First-principles data

MgHf3Pd4 (P4/mmm), neutral N interstitial, 32-atom cell, from the pure elements
functional: r²SCAN+rVV10
remark: doubtful: it includes the strain energy of another functional's geometry
formation enthalpy: -2.1 eV

Sn5Ge3Si4 (P1, No. 1), neutral vacant Si site (next to 2 Ge, 1 Si and 1 Sn), 24-atom cell, from the pure elements
functional: MACE-MPA-0 (machine-learned potential)
formation enthalpy: 0.6 eV

MgCu2 (P6_3/mmc, No. 194), neutral vacant Cu site (site 1 of 2), 36-atom cell, Cu-rich
functional: r2SCAN meta-GGA
formation enthalpy: 1.0 eV

Ba3Pt4Zn7 (P-1, No. 2), neutral Zn interstitial, 28-atom cell, from the pure elements
functional: PET-OMat-S (machine-learned potential)
formation enthalpy: 0.4 eV

LaPdGaN (P4/nmm), neutral Ga vacancy, 32-atom cell, from the pure elements
functional: rev-vdW-DF2
remark: doubtful: it includes the strain energy of another functional's geometry
formation enthalpy: 2.0 eV

Mg3CdZn3O7 (Cm, No. 8), neutral vacant Zn site (site 1 of 3), 28-atom cell, from the pure elements
functional: SevenNet-0 (machine-learned potential)
formation enthalpy: 5.6 eV

Y4Ni3Bi8 (P-4m2, No. 115), neutral Ni interstitial, 30-atom cell, from the pure elements
functional: r²SCAN+rVV10
formation enthalpy: 0.0 eV

La4IrPdTe2 (P2/m, No. 10), neutral interstitial C, 32-atom cell, from the pure elements
functional: PET-OMat-S (machine-learned potential)
formation enthalpy: 1.7 eV

YSc2Al3N6 (P-3m1), neutral Al-on-Y antisite, 48-atom cell, from the pure elements
functional: r²SCAN+rVV10
formation enthalpy: 1.1 eV

KLaSiSe4 (P2_1, No. 4), neutral vacant Se site (site 1 of 4), 28-atom cell, from the pure elements
functional: DFT (PBEsol)
formation enthalpy: 2.0 eV

ZrRuIrAl (F-43m, No. 216), neutral vacant Al site, 32-atom cell, from the pure elements
functional: r2SCAN meta-GGA
formation enthalpy: 4.8 eV

CdZnSeTe (P1, No. 1), neutral vacant Te site (site 1 of 4), 32-atom cell, from the pure elements
functional: PET-OMAD-S (machine-learned potential)
formation enthalpy: 2.6 eV

FrY2F7 (Cmmm, No. 65), neutral vacant Y site, 30-atom cell, from the pure elements
functional: DFT (PBEsol)
formation enthalpy: 19.3 eV

Hf3VFe8 (R3m, No. 160), neutral vacant Hf site (next to 12 Fe, 1 Hf and 3 V), 36-atom cell, from the pure elements
functional: PET-OMat-S (machine-learned potential)
formation enthalpy: 3.2 eV

Sn3PtS4Se4 (Pm, No. 6), neutral vacant Sn site (next to 2 S and 4 Se), 24-atom cell, from the pure elements
functional: r²SCAN+D3(BJ)
formation enthalpy: 4.2 eV

Ag6Mo2O7F3Cl (P3m1, No. 156), neutral vacant F site, 38-atom cell, from the pure elements
functional: DFT (PBEsol)
formation enthalpy: 4.1 eV

Ni2ZnAl2 (P4/mbm, No. 127), neutral Al-on-Ni antisite, 30-atom cell, from the pure elements
functional: BLYP
remark: doubtful: it includes the strain energy of another functional's geometry
formation enthalpy: 2.3 eV

Fr2NaInBr6 (Fm-3m, No. 225), neutral vacant Fr site, 30-atom cell, from the pure elements
functional: r2SCAN meta-GGA
formation enthalpy: 5.5 eV

Cd5ZnSe3Te3 (P3m1, No. 156), neutral Se-on-Te antisite (site 1 of 3), 36-atom cell, from the pure elements
functional: DFT-LDA
remark: doubtful: it includes the strain energy of another functional's geometry
formation enthalpy: -0.2 eV

In3Ga5P6As2 (R3m), neutral In vacancy (site 1 of 3), 48-atom cell, from the pure elements
functional: MACE-MPA-0 (machine-learned potential)
formation enthalpy: 2.7 eV

ZrNbCN (Pmm2), neutral Zr vacancy (next to 4 C and 2 N), 32-atom cell, from the pure elements
functional: optB88-vdW
remark: doubtful: it includes the strain energy of another functional's geometry
formation enthalpy: 5.2 eV

ZrNb2MoN4 (P3m1, No. 156), neutral vacant N site (next to 3 Mo and 3 Nb), 32-atom cell, from the pure elements
functional: AM05
remark: doubtful: it includes the strain energy of another functional's geometry
formation enthalpy: 1.8 eV

KScSe2 (R-3m, No. 166), neutral interstitial H, 28-atom cell, from the pure elements
functional: PET-MAD-S 1.6 (machine-learned potential)
formation enthalpy: 1.7 eV

Ca3STe2 (P-3m1), neutral O interstitial, 24-atom cell, from the pure elements
functional: HSE06 hybrid DFT
remark: doubtful: it includes the strain energy of another functional's geometry
formation enthalpy: -0.9 eV